Simulation summary

Calculations on a rock-salt plutonium telluride(1 1 0) slab (6.5 Å thick layer) with PBEsol yield an average distance from each atom to its closest neighbor of 3.054 angstrom, a film thickness (nucleus to nucleus) of 4.521 angstrom and a shortest interatomic distance d_min of 3.019 angstrom.
With MACE-MPA-0 (machine-learned potential), we obtain for TlInAs2P4Se12 [P1] an isotropic aggregate V_S of 0.862 km/s and an elastic-constant Debye temperature T_D of 91.55 K.
Calculations on a zirconium substitutional on copper in La₂Cu₂O₅ [Pbam, no. 55] (1 out of 8) with HSE06 yield a substitution energy of -7.36 eV.
With optB88-vdW, we obtain for SnSi6 [C2/m] a calculated largest E_g near the Fermi energy of 0.223 eV and a calculated highest occupied to lowest unoccupied eigenvalue gap of 0.223 eV.